{"formula": "monolayer In2S3 in the α-In2Se3 structure", "case": "in a form with sixfold metals and the middle anion centred (AbCaB), on the polar form's lattice", "xc": "LDA", "remark": "not checked against measurements", "energy relative to the polar form [meV per 5-atom cell]": -12.18}
{"formula": "amorphous SiO2 with 4.1 OH per nm²", "case": "inhibitor layer of methoxytrimethylsilane (bound by SiMe3(OMe) + H* → SiC3H9* + CH4O), 1.45 nm² cell", "xc": "ωB97M-V//r2SCAN+rVV10", "remark": "r2SCAN+rVV10 missed its lab check on layers' densities and losses; one patch of a glass that a learned potential made; the slab has a lower form; this layer may not form", "reaction energy per added molecule (from 0 to 0.7 per nm²) [eV]": -0.52, "reaction energy per added molecule (from 0.7 to 1.4 per nm²) [eV]": -0.54, "reaction energy per added molecule (from 1.4 to 2.1 per nm²) [eV]": -0.32, "reaction energy per added molecule (from 2.1 to 2.8 per nm²) [eV]": -0.20, "reaction energy per added molecule (from 2.8 to 3.4 per nm²) [eV]": 0.09}
{"formula": "an isolated pair of neutral Ca and Cd atoms", "case": "lowest electronic state found", "xc": "scalar-relativistic r2SCAN", "energy of the next electron configuration found above the lowest (1.6 Å apart) [eV]": 0.26, "energy of the next electron configuration found above the lowest (1.8 Å apart) [eV]": 0.01, "energy of the next electron configuration found above the lowest (2 Å apart) [eV]": 0.28, "energy of the next electron configuration found above the lowest (2.2 Å apart) [eV]": 0.47, "energy of the next electron configuration found above the lowest (2.4 Å apart) [eV]": 0.22, "energy of the next electron configuration found above the lowest (2.6 Å apart) [eV]": 0.04}
{"formula": "amorphous In2O3 (a-In2O3)", "case": "O atom (bonded to 4 In; 3.01 Å from the defect) at interstitial H (charge +1; as a hydroxyl; nearest metals In at 2.6 Å, In at 2.8 Å, In at 2.9 Å, In at 3.2 Å and In at 3.3 Å)", "xc": "r2SCAN", "remark": "such values missed their lab check; a learned potential made the glass", "quadrupole coupling C_Q of ¹⁷O [MHz]": -2.50, "field-gradient asymmetry η": 0.39}